Task: estimate the r2SCAN result for Cl replacing Si at the CoSi$_{2}$(111)/Ta(110) coincidence interface (Si-terminated CoSi$_{2}$, bcc Ta) (1 solute per 1.22 nm², 5:8 surface unit cell match, twist angle 24.7°, Ta strain 0.5% and -1.5%) (remark: not checked against measurements; an idealized interface, with no sites tried inside the Ta).
Answer: minimum segregation energy over all sites, relative to a substitutional site in bulk CoSi$_{2}$ (negative if bound) -0.89 eV

Task: estimate the r2SCAN result for Mn substitution for Si at the Si-terminated CoSi$_{2}$(111) ∥ N-terminated wurtzite AlN(000$\bar{1}$) CSL interface (1.10 nm² of interface per solute atom, surface cell ratio 9:13, relative rotation 13.9°, residual AlN strain 0.7% / 0.7%) (remark: not checked against measurements; an idealized interface, with no sites tried inside the AlN).
Answer: minimum segregation energy over all sites, relative to a substitutional site in bulk CoSi$_{2}$ (negative if bound) -1.27 eV

Q: What does r2SCAN give for an atom of ruthenium in place of silicon at the coincidence boundary between Si-terminated (111) CoSi$_{2}$ and Ta-terminated (0001) TaN of the WC structure type (solute in place of Si, 2.4 Å away from the interface plane, areal density one solute per 0.86 nm², 7:12 cell matching, rotation angle 10.9°, TaN in-plane strains of -2.2% and -2.2%) (remark: not checked against measurements; an idealized interface, with no sites tried inside the TaN; may depend strongly on the coverage)?
A: The E$_{seg}$ vs. substitutional solute in bulk CoSi$_{2}$ (E$_{seg}$ < 0: segregation favored) is 0.50 eV.